Boltzmann equation in r2SCAN predicts that monoclinic PbHg2O4 (space group C2/m) has a r2SCAN BTE coherent share of κ_lat at 300 K of 2.05 %, a r2SCAN Boltzmann-transport lattice thermal conductivity anisotropy (highest/lowest direction) at 300 K of 2.93, a worst-direction phonon thermal conductivity kph at 300 K (Boltzmann transport, r2SCAN) of 3.54 W/mK, a mean fractional phonon linewidth at T = 300 K from r²SCAN Boltzmann transport calculations of 2.34 % and a r²SCAN-calculated mean κph at 300 K of 6.57 W/mK.